First-principles data

crystal & case & method & remark & result \\
\hline
the reaction SiH3F* → SiH3* + F* on Si-terminated hexagonal MoSi2(10-11) & - & RPBE//rev-vdW-DF2 & not checked against measurements & reaction energy (each species adsorbed separately) -0.37 eV \\
α-cristobalite SiO2(101) with 4.9 single silanols per nm² & reaction O-AlMeCl* + H2O → O-AlCl(OH)* + CH4 (co-reactant's ligand exchange; following O-H* + AlMe2Cl → O-AlMeCl* + CH4; the grafted Al is bonded to one O and one OH of the surface), 1.63 nm² cell & transition-state theory on rev-vdW-DF2//r2SCAN+rVV10 & r2SCAN+rVV10 missed its lab check on barriers & log10 of the rate of crossing the barrier in s⁻¹ (from the gas at 1 Torr, per free site, 200 °C) 1.0; log10 of the rate of crossing the barrier in s⁻¹ (from the gas at 1 Torr, per free site, 300 °C) 1.0; log10 of the rate of crossing the barrier in s⁻¹ (from the gas at 1 Torr, per free site, 400 °C) 1.0; log10 of the rate constant of crossing the barrier in s⁻¹ (from the adsorbed state, 100 °C) -1.0; log10 of the rate constant of crossing the barrier in s⁻¹ (from the adsorbed state, 200 °C) 1.7; log10 of the rate constant of crossing the barrier in s⁻¹ (from the adsorbed state, 300 °C) 3.4 \\